Simulation summary

Sb substituting for Sn in free-standing monolayer 1T-SnS2 by HSE06 (remark: not checked against measurements) -> formation energy when neutral (from solid Sb and α-Sn) 1.28 eV
OH-covered amorphous HfO2 (6.7 nm⁻²), etch step *Hf + *OH + HF(g) + H2O(g) → *Hf-F + H2O(g) + H2O(g) (HF turning OH into H2O, with H2O as the proton's relay), 1.19 nm² cell by r2SCAN+rVV10 (remark: one patch of a glass that a learned potential made) -> Bader charge of the reacting Hf atom at the transition state 2.75 e, Bader charge of the reacting F atom at the transition state -0.78 e
underdense amorphous InGaZnO4 of density 5.53 g/cm³, O atom (bonded to 2 Ga and 2 Zn at 1.87 to 2.26 Å), defect-free, quenched sample 5 by HSE06 on r2SCAN geometries (remark: such values missed their lab check; a learned potential made the glass) -> quadrupole coupling C_Q of ¹⁷O -3.74 MHz
wurtzite-type AlN with beryllium substituted on 25% and germanium on 25% of the cation sites, stress-free, one quasi-random Al24Be12Ge12N48 cell, single domain by LDA (remark: not checked against measurements) -> piezoelectric constant e33 1.13 C/m², piezoelectric constant e31 -0.45 C/m², piezoelectric constant e15 -0.27 C/m², piezoelectric constant e31,f of a clamped film -0.73 C/m²
pristine Mo(110), surface Mo atom (bonded to 10 Mo, and to B and Cl of the adsorbate; 0.1 Å above the adsorbate-free surface's top heavy atom; one of 2 alike) beside reacted BCl3 (split into BCl (on Mo) and 2 × Cl (on Mo)), coverage 0.89 per nm² by PBEsol ΔSCF on r2SCAN+rVV10 geometries (remark: its lab check passed, but had no case like this; other products may be lower) -> core-level Mo 3d5/2 binding energy (from the Fermi level, calibrated to one measured line) 227.72 eV, core-level Mo 3d5/2 binding-energy shift (relative to the substrate's own line) -0.18 eV
gaseous CHClBr2, name: dibromochloromethane by ωB97M-V//ωB97X-D3(BJ) -> vertical ionization energy 10.54 eV
gas-phase reaction In(CF3)Cl2 → In(CF3)Cl + Cl by a collision-limit estimate on r2SCAN-D4//PBE0-D3(BJ) (remark: not checked against measurements) -> log10 of an upper bound on the high-pressure rate constant in s⁻¹ (200 °C) -22.8, log10 of an upper bound on the high-pressure rate constant in s⁻¹ (300 °C) -15.9, log10 of an upper bound on the high-pressure rate constant in s⁻¹ (400 °C) -11.1
substitutional Cl on the O site in amorphous In-Zn-O (In:Zn = 1:5), at an O site originally bonded to Zn at 1.94 Å, Zn at 1.94 Å, Zn at 2.03 Å, Zn at 2.14 Å, Fermi level at the conduction band minimum, against ½Cl2 and ½O2 by DD-PBE0 (remark: a learned potential made the glass; not checked against measurements; one site in one model) -> formation energy (charge +1) 1.08 eV
bare Ge(001)-2×1 surface, reaction SbH3(g) → SbH2* + H* (dissociative adsorption) at neighbouring atoms of two dimers in one row (bare Ge and bare Ge), 2.56 nm² cell by r2SCAN+rVV10 -> zero-point correction to the activation barrier (from the adsorbed state) -0.08 eV, zero-point correction to the transition-state energy (relative to the separated reactants) -0.03 eV, zero-point correction to the adsorption energy before reaction 0.05 eV, zero-point correction to the reaction energy (from the separated reactants to the product) 0.06 eV
Si(100)-(2×1), with one H on each dimer atom, reaction Si-H* + Mo(cht)(CO)3 → Si-Mo(CO)3(cht·H)* (Mo(cht)(CO)3 = tricarbonyl(cycloheptatriene)molybdenum), 1.18 nm² cell, gas at 10 Pa by transition-state theory on optB88-vdW//r2SCAN+rVV10 (remark: r2SCAN+rVV10 missed its lab check on sticking probabilities; the product can fall back, so it assumes a further step that takes 1 s) -> log10 of the net rate per site in s⁻¹, ignoring competing reactions (150 °C) -12.1, log10 of the net rate per site in s⁻¹, ignoring competing reactions (250 °C) -12.6, log10 of the net rate per site in s⁻¹, ignoring competing reactions (350 °C) -12.9, log10 of the net rate per site in s⁻¹, ignoring competing reactions (450 °C) -13.1
capture of a free electron by vapor-phase MnI(CO)3 with dissociation to MnI(CO)2⁻ + CO by r2SCAN-D4//ωB97X-D3(BJ) (remark: not checked against measurements; the double hybrid and the other functionals disagree; a ground state's spin is unsure) -> thermochemical threshold energy at 0 K -0.55 eV
wurtzite InN (space group P6_3mc, #186), Ge incorporated on the In sublattice, charge +1, no free-carrier scattering, 1e20 defects/cm³, averaged over directions by PBEsol (partly with r2SCAN force constants) + T-matrix and Boltzmann transport (remark: the same calculation in r2SCAN missed its lab check on dopants that give free carriers; the defect's scattering is probably a little low; the host's gap nearly or wholly closes in this functional) -> lattice thermal conductivity at 200 K 102 W/(m K), lattice thermal conductivity at 400 K 50.5 W/(m K), lattice thermal conductivity at 600 K 33.7 W/(m K)
Lu2Ni2In (space group P4/mbm), r2SCAN structure by HSE06 + Boltzmann transport with a constant mean free path (remark: the same calculation in r2SCAN missed its lab check) -> ordinary weak-field Hall coefficient at 295 K (negative if electron-like) (field along a) -1.36 ×10⁻¹⁰ m³/C, ordinary weak-field Hall coefficient at 295 K (negative if electron-like) (field along c) 1.05 ×10⁻¹⁰ m³/C, ordinary weak-field Hall coefficient at 295 K (negative if electron-like) (averaged over directions) -0.560 ×10⁻¹⁰ m³/C
D8m W5Si3 by optB88-vdW//rev-vdW-DF2 (remark: not checked against measurements) -> harmonic free energy of formation at 200 °C -0.079 eV/atom, harmonic free energy of formation at 300 °C -0.081 eV/atom, harmonic free energy of formation at 400 °C -0.084 eV/atom
amorphous multicomponent oxide with In, Ga and Zn cations in a mole ratio of 4:2:3, O atom (bonded to 1 In, 1 Ga and 1 Zn; 2.63 Å from the defect) at an O vacancy holding one H (charge +1; as H on metal; the missing O was bonded to 3 In; nearest metals In at 2.0 Å, In at 2.2 Å, In at 2.2 Å, Ga at 3.0 Å and Zn at 3.1 Å) by LAK on r2SCAN geometries (remark: such values missed their lab check; a learned potential made the glass; the sign means little, as η is near 1) -> quadrupole coupling C_Q of ¹⁷O -5.13 MHz
the reaction AlH2I* → AlHI* + H* on Al/Ni-terminated NiAl(110) by r2SCAN+rVV10//rev-vdW-DF2 (remark: the same calculation in rev-vdW-DF2 missed its lab check; the top lies below the separated reactants or products) -> activation barrier from the adsorbed reactant -0.03 eV, energy of the transition state relative to the gas-phase reactant -2.51 eV